Computed values

* baddeleyite-type HfO₂, As replacing Hf (As(Hf)), charge +1: HSE06 distance from As to O (the nearest O) 1.81 Å, stretching force constant between As and O (the nearest O) 9.5 eV/Å², distance from As to O (the 2nd nearest O) 1.82 Å, stretching force constant between As and O (the 2nd nearest O) 7.9 eV/Å², distance from As to O (the 3rd nearest O) 1.85 Å, stretching force constant between As and O (the 3rd nearest O) 7.7 eV/Å²